When the initial uptake of WCl5 after the inhibitor acetylacetone (enol) (100 Pa; a layer with a one-molecule gap in each cell wherever it stays) on bare TiN(100) versus amorphous SiO2 with 4.1 OH per nm² (precursor at 10 Pa) is calculated with transition-state theory on optB88-vdW//r²SCAN+rVV10 (no better than guessing on published processes) (remark: r2SCAN+rVV10 missed its lab check on sticking probabilities; first steps on ideal surfaces, not a film's selectivity; one patch of a glass that a learned potential made; the slab has a lower form; this approach missed its lab check on selectivity; uptake on TiN(100) may be too high), the log₁₀(r(TiN(100))/r(SiO2)), T = 250 °C is 0.1, the log₁₀(r(TiN(100))/r(SiO2)), T = 400 °C is 0.7 and the log₁₀(r(TiN(100))/r(SiO2)), T = 550 °C is 1.2.